First-principles data

HSE06 run on ordered Ag2AuTa0.5Nb0.5S4 in P-4m2, -3% biaxial strain in the (001) plane finished: lattice constant a = 8.453 Å, lattice constant c = 5.971 Å, density = 5.277 g/cm³, mean distance to the nearest neighbour = 2.398 Å, shortest distance from S to its first shell of neighbours = 2.328 Å, longest distance from S to its first shell of neighbours = 2.526 Å